DFT results

a Si dangling bond (backed by three Si) near the interface of HfO2 on Si(001), 0.7 Å into the Si from interface 2, the lower (001) face of Si against HfO2, total charge 0, reaction: Si-H → H in one of that atom's back bonds by DFT-HSE06 (remark: one path at one site in one model; this method missed its lab check) => forward barrier 1.29 eV
•Ga≡N3 defect near the interface of SiO2 on polar-face Al0.25Ga0.75N, 0.6 Å into the Al0.25Ga0.75N from interface 1, the metal face, (0001), of Al0.25Ga0.75N against SiO2, total charge 0, reaction: Ga• + H2O → Ga-OH + H by DFT-HSE06 (remark: one path at one site in one model; the released atom ends up bonded, not free; not checked against measurements) => forward barrier 1.85 eV
a Si dangling bond (backed by two O and one Si) near the interface of SiO2 on Si(110), 1.4 Å into the amorphous SiO2 from interface 1, total charge 0, reaction: among the atoms of Si• + H2S, a step that breaks S-H and forms Si-H by DFT-r2SCAN (remark: one path at one site in one model; a more direct path may be much lower; the reactants have a lower arrangement; not checked against measurements) => forward barrier 0.18 eV
Ge dangling bond bonded to two Si atoms and one Ge atom near the interface between SiO2 and fully relaxed Si0.25Ge0.75(001), 0.9 Å into the Si0.25Ge0.75 from interface 1, total charge 0, reaction: Ge-H → H in one of that atom's back bonds by RPBE (remark: one path at one site in one model; the same calculation in HSE06 missed its lab check) => forward barrier 1.44 eV
a regular O atom near the interface of amorphous Al2O3 on ZnO(11-20), 5.3 Å into the amorphous Al2O3 from interface 2, total charge +1, reaction: among the atoms of O-H, a step that breaks O-Al, Al-O, Al-O, Al-O and O-H and forms O-H, Al-O, Al-O, Al-O, Al-O and Al-O by DFT-r2SCAN (remark: one path at one site in one model; a more direct path may be much lower; HSE06 and r2SCAN have different tops; not checked against measurements) => forward barrier 2.74 eV, reverse barrier 1.38 eV
Si dangling bond back-bonded to three O atoms near the interface of SiO2 on Si0.75Ge0.25(001) strained to Si, 3.6 Å into the amorphous SiO2 from interface 2, total charge 0, reaction: Si-H + NH3 → Si-NH2 + H2 by HISS (remark: one path at one site in one model; an end point may not be fully relaxed; the reactants have a lower arrangement; not checked against measurements) => forward barrier 1.57 eV
regular Si-N bond near the interface of nitrided SiO2 on the polar faces of 4H-SiC, 0.3 Å into the amorphous SiO2 from interface 1, the Si face, (0001), of 4H-SiC against nitrided SiO2, total charge 0, reaction: Si-N + HF → Si-F + H-N by RPBE (remark: one path at one site in one model; an end point may not be fully relaxed; more than one step, with one saddle converged; the path dips below its start; not checked against measurements) => forward barrier 1.07 eV